formula; symmetry; functional; average DOS within approximately ±0.4 eV of the Fermi level [states/eV per atom]
Hf2Zr2SO5; #1; r²SCAN; 0.372